At the SevenNet-0+D3(BJ) (machine-learned potential) level, Na2ReF6 (P-3m1) shows a V/N of 13 Å^3/atom.